Simulation summary

1. MnPd6In5 (No. 65): r2SCAN magnetic moment 0.37 μB/atom
2. Fe2CoPt8 (No. 12): r2SCAN magnetic moment 1.05 μB/atom
3. K2UNpS6 (No. 14): r²SCAN+rVV10 magnetic moment 0.30 μB/atom
4. Sc4AuIn3 (No. 123): r2SCAN magnetic moment 0.00 μB/atom